Simulation summary

transition-state theory on rev-vdW-DF2//r2SCAN+rVV10 run on β-Si₃N₄(0001) with mixed OH/NH termination (6.0 and 6.0 groups per nm², respectively), reaction O-H* + MoOF4 → O-MoOF3* + HF, 1.50 nm² slab cell, gas phase at 10 Pa (remark: this method missed its lab check on sticking probabilities; from a constrained structure, not a true saddle; includes a surface proton's move; the slab has a lower form; with estimated vibrations) finished: Arrhenius activation energy of the surface reaction starting from the adsorbed state at 250 °C = 1.10 eV, log10[k(250 °C)/s⁻¹] for the adsorbed precursor state reacting = 2.6
optB88-vdW//rev-vdW-DF2 run on reaction Ru(C2H5)(Cp)* → Ru(Cp)* + C2H5* on Ru(10-11) (remark: the same calculation in rev-vdW-DF2 missed its lab check; the barrier may be far too high, as the path may not begin at the reactant's lowest pose) finished: activation energy (E_a) relative to the adsorbed reactant state = 0.66 eV
PBE0-D3(BJ)/SMD//B3LYP-D4 with 12 explicit outer waters run on solution-phase equilibrium [Cu(C₃H₄N₂)(H₂O)₅]²⁺ ⇌ [Cu(C₃H₄N₂)(OH)(H₂O)₃]⁺ + H⁺ + H₂O (solvent: water), ligand, in any protonation state: pyrazole (remark: the same calculation in ωB97M-V/SMD missed its lab check; the method's mean absolute error on like measurements is 2.2 log units) finished: negative base-10 logarithm of the acid dissociation constant at 25 °C = 3.2
optB88-vdW//r2SCAN+rVV10 run on amorphous SiO₂ with 4.1 OH/nm², triisobutylaluminium adsorbed, 1.45 nm² surface unit cell (remark: not checked against measurements; one patch of a glass that a learned potential made; the slab has a lower form) finished: adsorption energy for molecular (undissociated) adsorption, negative if favourable = -1.67 eV
HSE06 on r2SCAN geometries run on amorphous InGaZnO4 of low density (4.75 g/cm³), Ga atom (bonded to 4 O; 3.69 Å from the defect) at an O vacancy (charge +2; the missing O was bonded to 1 In and 2 Ga; nearest metals In at 2.5 Å, Ga at 2.6 Å, Ga at 2.8 Å, Zn at 3.3 Å and Zn at 3.3 Å) (remark: such values missed their lab check; a learned potential made the glass; the sign means little, as η is near 1) finished: C_Q (e²qQ/h) of ⁷¹Ga = 12.2 MHz
r2SCAN+rVV10 run on Be-doped anatase TiO₂ (1 Be substituting for Ti and 1 interstitial Be per 16 formula units), minimum-energy configuration among those examined, symmetry P1, at zero applied stress (remark: not checked against measurements) finished: effective co-ordination number of beryllium = 3.9, largest oxygen shift from the ideal position = 0.81 angstrom
B3LYP-D4/C-PCM run on Si-Si bond cleavage in Si(OH)₃-SiH₃ (a cluster model of silicon) by F⁻ in aqueous solution, 4 additional explicit water molecules, 1 M etchant, associative mechanism (remark: this method missed its lab check) finished: Gibbs free energy at 25 °C of the upper point relative to the lower point (points taken from the ωB97M-V barrier) = 66.7 kJ/mol
HSE06 on r2SCAN geometries run on non-crystalline In-Zn oxide of metal composition In:Zn = 1:5, O atom (bonded to 2 In and 2 Zn; 3.08 Å from the defect) at interstitial H (charge -1; as H on metal; nearest metals Zn at 1.7 Å, Zn at 1.7 Å, In at 2.7 Å, In at 3.0 Å and Zn at 3.0 Å) (remark: such values missed their lab check; a learned potential made the glass; usually not the lowest form at this charge) finished: C_Q(¹⁷O) = 3.69 MHz
GGA-PBEsol run on wurtzite Al₀.₇₅Sc₀.₂₅N with substitutional Ca on 6.25% of cations, charge-compensated by N vacancies on 2.08% of the N sublattice, cell relaxed to zero stress, single Al₃₃Sc₁₂Ca₃N₄₇ SQS, lowest-energy polarization inversion path found with no imposed uniformity, 48 f.u. (remark: not checked against measurements) finished: switching barrier E_b = 62.1 meV per formula unit
LDA on rescaled PBEsol geometries run on Cu (Fm-3m), B step (close-packed, with a triangular microfacet) on the (111) surface, unreconstructed, one layer high, from the vicinal (553) surface with terraces 9.5 Å wide (remark: such dipoles came out smaller than the few measured ones) finished: electric dipole moment of one repeat length of step (positive for work function change ΔΦ < 0) = 0.136 D
rev-vdW-DF2 run on Si(100)-(2×1) with the dangling bond of each dimer atom saturated by H, band of the bend of SiH bonded to three Si (4 modes per cell) at the reacting site before the step Si-H* + HfBr4 → Si-HfBr3* + HBr, 1.2 nm² supercell (remark: not checked against measurements) finished: IR intensity per cell with the field normal to the surface = 0.4 km/mol
r2SCAN+rVV10 run on glassy SiO_x at x = 1.5 (Si₄₄O₆₆ structural model), one H2 molecule, at the migration bottleneck of one glass model, inside a ring with 7 Si and 7 O members, centred 2.29 Å from the nearest atom before gas insertion, tightest contact 2.36 Å from guest H to host O (remark: not checked against measurements; the glass is a bond-switching model) finished: permeation barrier (highest point on the lowest-barrier path through the glass, relative to the free gas) = 0.30 eV, energy barrier for diffusion along the easiest path through the glass (highest point minus lowest-energy site) = 0.44 eV, ZPVE contribution to the permeation energy barrier = 0.10 eV
DFT-LDA run on aluminum–gallium co-doped tetragonal ZrO₂ (P42/nmc), on 6.25% and 6.25% of cation sites respectively, with 3.12% of O sites vacant as compensation, fully relaxed, single Zr₂₈Al₂Ga₂O₆₂ SQS (remark: not checked against measurements; the tetragonal cell is distorted, and is tetragonal only on average) finished: mean optical dielectric constant = 5.29
r²SCAN run on monoclinic HfO₂ (P2₁/c, monoclinic), H interstitial defect neighboring a Mg-for-Hf substitution, charge -1, atom: O with 3 Hf at 2.09 to 2.22 Å and 1 Mg at 2.14 Å, 2.1 Å from the defect finished: ground-state Bader charge of O = -1.39 e, Bader charge difference Δq of O (defective minus pristine crystal) = -0.04 e
r2SCAN+rVV10 run on polar orthorhombic (Pca21) HfO₂ with N on 3.12% of the anion sites and compensating vacancies on 1.56% of the O sites, epitaxial (111) film, in-plane biaxial strain of -2%, Hf₃₂O₆₁N₂ supercell (remark: not checked against measurements) finished: unit-cell edge length a = 5.190 angstrom, lattice constant b = 4.984 angstrom, c-axis lattice constant = 5.033 angstrom
optB88-vdW//rev-vdW-DF2 run on CH₃NH* → CH₃* + NH* on Al/Sc-terminated Al₃Sc(111) (remark: not checked against measurements) finished: Δ_rE for separately adsorbed species = -0.96 eV
ωB97M-V//ωB97X-D3(BJ) run on gaseous RhCp(OH2), name: aqua(cyclopentadienyl)rhodium finished: ΔE for cation relaxation from the neutral equilibrium structure = -0.36 eV, anion total energy change from the neutral's equilibrium geometry to its own (a weakly bound complex of fragments) = -0.26 eV
r2SCAN-D4/SMD//B3LYP-D4 with 12 explicit outer waters run on the aqueous half-reaction [RuOF3(OH)(H2O)] + 2 e⁻ ⇌ [RuF3(OH)3]²⁻ (remark: the method's mean absolute error on like measurements is 0.30 V; a closed shell was kept, though an open one is lower) finished: standard half-cell reduction potential versus SHE = 1.15 V
HISS run on Si vacancy near the pseudomorphic Si₀.₅Ge₀.₅/Si(001) interface, Si side of interface 1, 0.7 Å in, 1×Ge + 3×Si bonding (remark: one site in one model; the defect moves or rebonds away from this site; the same calculation in HSE06 missed its lab check) finished: energy of the -1/-2 transition level relative to the valence-band edge of Si₀.₅Ge₀.₅ = 0.79 eV
HSE06 + Boltzmann transport with a constant mean free path run on SrAu3Al2 (Pnma), r2SCAN structure, axes b < c < a (remark: not checked against measurements) finished: three-axis average of the transverse orbital MR at a field-mean free path product of 100 T nm = 5.9 %, three-axis average of the transverse orbital MR at a field-mean free path product of 1000 T nm = 100 %, longitudinal Lorentz-force magnetoresistance Δρ/ρ_0 (three-axis mean, B × mean free path = 100 T nm) = 3.0 %, longitudinal Lorentz-force magnetoresistance Δρ/ρ_0 (three-axis mean, B × mean free path = 1000 T nm) = 45 %
r2SCAN+rVV10 run on Sn-doped SrTiO₃ perovskite (1 Sn replacing Ti per 8 f.u.), stress-free, space group R3, pseudocubic axes a ≤ b ≤ c (remark: not checked against measurements) finished: unit-cell edge length a = 3.917 angstrom, lattice parameter b = 3.917 angstrom, c lattice parameter = 3.917 angstrom, unit-cell volume per formula unit (V/Z) = 60.08 Å3, average bond angle at anions shared by neighboring octahedra = 169.5 deg, maximum deviation of the cell angles from 90° = 0.1 deg
HSE06 (partly with r2SCAN force constants) + T-matrix and Boltzmann transport run on cubic BAs (F-43m), Ge on B's site, charge +1, no free-carrier scattering, 1e20 defects/cm³ (remark: the same calculation in r2SCAN missed its lab check on dopants that give free carriers; from a small supercell, whose images affect the defect strongly) finished: decrease in the lattice contribution to the thermal conductivity at room temperature = 87 %, thermal resistivity increment ΔW (300 K) = 4.3 m K/kW
r²SCAN run on amorphous In-Ga-Zn oxide (In:Ga:Zn = 10:1:1), Zn atom (bonded to 4 O at 1.89 to 2.04 Å), defect-free, quenched sample 4 (remark: such values missed their lab check; a learned potential made the glass) finished: C_Q(⁶⁷Zn) = -18.8 MHz, quadrupolar asymmetry = 0.66
ωB97M-V/SMD//B3LYP-D4 run on wet-chemical oxidation by aqueous H₂O₂ of the Si-Si bond of Si(OH)₂-Si on a Si(100)-like edge of a 10-atom Si cage cluster passivated with H, with 3 extra water molecules treated explicitly, 1 mol L⁻¹ etchant, oxidation via a multistep mechanism (remark: this method missed its lab check) finished: G_rel of the reactant complex (RC) at 25 °C, with the infinitely separated reactants set to zero = 21.5 kJ/mol, Gibbs free energy of the intermediate (adduct) relative to the separated reactants at 25 °C = 70.8 kJ/mol, Gibbs energy at 25 °C of the 2nd TS (forming bond Si–O, breaking bonds Si–Si and O–O, 2 hydrogen transfers) minus that of the separated reactants = 82.2 kJ/mol, relative Gibbs energy of the post-reaction complex (25 °C, separated reactants as zero) = -500.9 kJ/mol